First-principles data

## orthorhombic ScKSnS4 [Imma]
DFT-PBEsol results
bulk modulus K: 51 GPa

## tetragonal LaIrAs [I4_1md], ε_[100] = -1.5%, uniaxial
v2-sregTM results
remark: doubtful: the average over energy may be far from the value at the Fermi level itself, and can even change the other way
near-Fermi-level density of states (DOS, window half-width ≈ 0.2 eV): 0.554 states/eV per atom

## LaPtSbO6 [P-31m]
DFT-PBEsol results
electron effective mass m*: 0.65 m0

## WInO4 [Cmmm], -1% uniaxial strain along [010]
DFT (r2SCAN) results
E_strained − E_unstrained: 1.161 meV/atom
uniaxial stress (tension positive): -2.793 GPa